DFT results

According to rev-vdW-DF2//r2SCAN+rVV10, the reaction Ru(tmm)(CO)3 → Ru(tmm)(CO)2* + CO (Ru(tmm)(CO)3 = tricarbonyl(trimethylenemethane)ruthenium) at a full inhibitor layer of butyltrihydroxysilane (bound by Si(nBu)(OH)3 + NH2* → SiC4H11O3* + NH3; 3.4 per nm²), less one molecule per cell, on a-Si₃N₄ with 4.3 NH₂/nm² and 4.3 NH/nm² (lateral cell area: 1.16 nm²) (remark: not checked against measurements; its edge-sharing tetrahedra may be unusually reactive; one patch of a glass that a learned potential made; the reference layer relaxed to a lower form; the slab has a lower form) has a TS energy relative to separated reactants of 1.64 eV, an energy barrier with respect to the adsorbed state of 2.28 eV, a ΔETS, inhibited minus uninhibited surface, each at its best site of 0.66 eV, a reaction energy to the adsorbed products, relative to the separated reactants of 1.20 eV and a ΔE_rxn (separated reactants → separated products) of 1.21 eV.

According to transition-state theory on HSE06-D3(BJ)//r2SCAN+rVV10 with a ωB97M-V cluster correction, the etch step (*O)2SiF2 + HF(g) + HF(g) → (*O)SiF3 + *OH + HF(g) (HF breaking the Si-O back bond, with a second HF as the proton's relay) on α-quartz SiO₂(0001) surface with 9.7 F atoms/nm² (periodic slab with a lateral area of 1.44 nm²) (remark: r2SCAN+rVV10 missed its lab check on barriers) has a log10 k (k in s⁻¹, reaction from the adsorbed state, 25 °C) of -7.3, a log10 k (k in s⁻¹, reaction from the adsorbed state, 250 °C) of 0.1 and a log10 k (k in s⁻¹, reaction from the adsorbed state, 600 °C) of 3.9.

At the r2SCAN+rVV10 level, a top Al atom (originally bonded to 3 O) carrying 2 acnac (the surface has 2 H on its O atoms; acnac = 4-iminopent-2-en-2-olate) on bare amorphous Al2O3 (1.11 nm² cell) (remark: a state may be metastable; crowded by its periodic images; one patch of a glass that a learned potential made) shows a QTAIM charge of the Al atom of 2.59 e, a total ligand charge by Bader partitioning of -1.72 e, a displacement of the Al atom away from the surface of 0.78 angstrom, a shortest bond distance from the Al atom to the surface of 1.82 angstrom and a residual coordination number of the Al atom to the surface of 2.

According to ωB97X-D3(BJ), gaseous Se(SiMe3)Cl⁺ (doublet, cation of: chloro(trimethylsilyl)selenium) has a Hirshfeld charge of the selenium atom of 0.41 e, a Hirshfeld charge on the trimethylsilyl ligand of 0.47 e, a Hirshfeld charge of the chlorine atom of 0.13 e, a Hirshfeld spin density on Se of 0.76, a Hirshfeld spin population on the trimethylsilyl ligand of 0.05 and a Hirshfeld spin density on Cl of 0.18.

According to r2SCAN, Mn on Rh's site in Rh [Fm-3m] has a m_loc (solute) of 3.6 μ_B and a change in total magnetic moment due to the defect of 2.0 μ_B.

According to harmonic transition-state theory on rev-vdW-DF2, the reaction SiFI2* → SiI2* + F* on Si-terminated IrSi(011) (axes b < a < c) (remark: this method missed its lab check on barriers) has a 200 °C forward rate constant, log10(k/s⁻¹) of 8.3, a 300 °C forward rate constant, log10(k/s⁻¹) of 9.1, a 400 °C forward rate constant, log10(k/s⁻¹) of 9.6 and a lg(k_rev/s⁻¹) at 300 °C, site-normalised, unit coverages of 3.9.

At the ωB97M-V//ωB97X-D3(BJ) level, the removal of OH from gaseous CrO₂(OH)₂ to leave CrO₂(OH) (remark: not checked against measurements; unsure, as CCSD(T) disagrees; the double hybrid and the other functionals disagree) shows a bond dissociation energy D_0 of 3.19 eV.

According to r2SCAN, F_O in amorphous In-Ga-Zn-O (In:Ga:Zn = 2:1:3) (O site, original bond lengths 1.89 Å (Zn), 2.05 Å (In), 2.12 Å (In)) (remark: a learned potential made the glass; not checked against measurements; one site in one model) has a reaction energy for filling the oxygen vacancy with ½F₂ (charge state 0 → +1, Fermi level at the CBM, negative if favorable) of -5.21 eV and a reaction energy for filling the oxygen vacancy with ½F₂ (charge state +2 → +1, Fermi level at the CBM, negative if favorable) of -4.54 eV.

According to r2SCAN+rVV10, GaN (wurtzite), Be content 25% and Si content 25% of cation sites (σ = 0, single SQS configuration, Ga₂₄Be₁₂Si₁₂N₄₈) (remark: not checked against measurements) has a cell length a of 3.034 angstrom and a cell parameter c of 4.934 angstrom.

According to r2SCAN+rVV10, Sc+Nb co-substituted HfO₂ with the tetragonal P42/nmc structure (cation-site fractions: 12.5% Sc, 12.5% Nb) (σ = 0, single SQS configuration, Hf₂₄Sc₄Nb₄O₆₄) (remark: the tetragonal cell is distorted, and is tetragonal only on average) has an average transverse effective charge Z*T of Sc of 4.03 e, an average transverse effective charge Z*T of Hf of 5.30 e, an average transverse effective charge Z*T of Nb of 6.04 e and an average transverse effective charge Z*T of O of -2.62 e.

At the transition-state theory on r2SCAN-D4//PBE0-D3(BJ) level, the gas-phase reaction P(nPr)3 → PH(nPr)2 + propene (remark: not checked against measurements) shows a log10 of the high-pressure-limit unimolecular rate constant k∞ in s⁻¹ at 200 °C of -16.3, a log10 of the high-pressure-limit unimolecular rate constant k∞ in s⁻¹ at 300 °C of -11.0 and a log10 of the high-pressure-limit unimolecular rate constant k∞ in s⁻¹ at 400 °C of -7.3.

According to PBEsol on HSE06 geometries, a carbon interstitial in 4H-SiC (4H polytype, charge +1, spin 1/2, about C1 symmetry, nucleus: Si with 4 C at 1.83 to 1.88 Å, 2.58 Å from the atom with the most spin, mean of 2 alike) (remark: the isotropic part lacks core polarization) has a Fermi-contact hyperfine coupling a for silicon-29 of -70.7 MHz and a ²⁹Si anisotropic hyperfine parameter b (with A∥ = a + 2b) of -7.00 MHz.

At the HSE06 on r2SCAN+rVV10 geometries level, w-Al₀.₇₅Sc₀.₂₅N:Lu with Lu at 12.5% of cation sites (σ = 0, Al₃₀Sc₁₂Lu₆N₄₈ SQS (one configuration), lowest path found for P reversal of 48 f.u., no constraint on the path) shows a calculated band gap Eg (at the transition state) of 3.66 eV.

At the BEEF-vdW on rescaled rev-vdW-DF2 geometries level, F in place of one Ti atom 5.1 Å below the Si/Ti-terminated Ti5Si3(0001) surface (F relaxes off the site) (remark: the same calculation in rev-vdW-DF2 missed its lab check on pure metals) shows an energy to replace one titanium atom with fluorine, referred to gaseous HF less half a molecule of H₂ and to solid titanium of 1.70 eV.

At the r2SCAN level, wurtzite Al0.67Sc0.33N with Y on 8.33% of the cation sites ((0001) film at -2% biaxial strain, one quasi-random Al28Sc16Y4N48 cell, single domain) (remark: the same calculation in r2SCAN+rVV10 missed its lab check) shows a piezoelectric strain coefficient d33,f of a clamped thin film, normal to the film plane of 8.02 pm/V.

According to ωB97M-V//ωB97X-D3(BJ), Mo⁻ formation from gas-phase MoI⁻ by iodine atom loss (remark: not checked against measurements; includes a large, rough spin-orbit shift) has a dissociation energy D_0 of 3.34 eV.